InAlN2 in P3m1, -1% uniaxial strain along [0001] by PET-OMat-S (machine-learned potential) → wavenumber of the lowest-lying optical phonon at the Brillouin zone centre (negative if imaginary) 149.8 cm^-1
delta-tungsten mononitride by GGA-PBE → near-Fermi-level density of states (DOS, window half-width ≈ 0.2 eV) 0.514 states/eV per atom, mean Fermi speed 7.074 10⁵ m/s
BaPbZr$_{2}$O$_{6}$ in Pmm2, no. 25 by GGA-PBEsol → theoretical density 7.093 g cm⁻³, mean nearest-neighbor separation 2.169 Å, lattice parameter a 4.160 Å, cell parameter along the b axis 5.896 Å, lattice constant c 5.946 Å, average nearest-neighbor distance at the 5-coordinate Ba site 2.870 Å
Al$_{3}$Ag in Pm$\bar{3}$m, no. 221, lattice parameters set to Pt$_{3}$Ag values by GGA-PBE → near-Fermi-level density of states (DOS, window half-width ≈ 0.2 eV) 0.335 states/eV per atom, mean Fermi speed 12.99 10⁵ m/s, Voigt–Reuss–Hill shear modulus 29.47 GPa, E$_{Hill}$ 80.78 GPa, elastic stiffness coefficient c$_{11}$ 171.8 GPa, elastic stiffness coefficient c$_{12}$ 70.22 GPa